At the r2SCAN meta-GGA level, BaCuZn2 [No. 63] shows a V/N of 22.7 Å³ per atom.
At the r2SCAN+rVV10 level, BiSbS3 [No. 62] shows a theoretical density of 5.67 g/cm3, a decomposition energy (negative if stable) of 4 meV atom⁻¹ and an E_coh per atom of 3.27 eV per atom.
At the r2SCAN meta-GGA level, the (111) face of A15 Cr (spin-paired calculation) shows a work function φ of 4.26 eV. Measurements on Cr (phase not stated) find a work function of 4.5 eV (clean surface in vacuum).
According to r2SCAN meta-GGA, MgRu5Ga6 [No. 71] has a magnetic moment of 0.00 μB/atom.
At the r2SCAN meta-GGA level, Tl3TaSe4 [No. 217] shows a theoretical density of 7.26 g/cm3, a decomposition energy (negative if stable) of -61 meV atom⁻¹ and an E_coh per atom of 3.75 eV per atom.
At the r2SCAN+rVV10 level, the (120) face of Zr3As [No. 86] shows a work function φ of 3.62 eV.
According to r2SCAN+rVV10, LiTiO(AsO4) [No. 62] has a G of 56 GPa and an E of 143 GPa.
According to HSE06 hybrid DFT, Ca2CoGe2O7 [No. 113] has a magnetic moment of 0.00 μB/atom.
At the r2SCAN meta-GGA level, the (331) face of Pt6InSn [No. 225] shows a surface energy γ of 1.65 J/m².
According to r2SCAN meta-GGA, a neutral nitrogen vacancy in ScTi4N6 [No. 63] (N-rich regime) has an E_f of 2.79 eV.
According to HSE06 hybrid DFT, ordered Mg0.8Hg0.2S [No. 36] has a V/N of 23.3 Å³ per atom.
At the r2SCAN meta-GGA level, Ti3Be2 [No. 127] (spin-paired calculation) shows a theoretical density of 3.86 g/cm3, an E_coh per atom of 4.32 eV per atom and a density of states at the Fermi level of 1.295 per eV per atom.